Computed values

Formula & Case & Theory & Remark & Lowest principal value of the force dipole tensor at defect charge q = -1, Fermi level at the top of the valence band (positive when it dilates the crystal) [eV] & Intermediate principal component of the defect elastic dipole in charge state -1, Fermi energy at the valence-band maximum, positive for a defect that expands the host [eV] & Largest elastic dipole eigenvalue at charge -1, Fermi energy at the valence-band maximum (positive if the lattice expands) [eV] \\
\hline
corundum (Al2O3) & complex formed by Al-site Hf and Al-site Mg, minimum-energy configuration at every charge state & DD-r²SCAN & the supercell may bias an open shell's anisotropy; not checked against measurements & 14.2 & 35.2 & 35.2 \\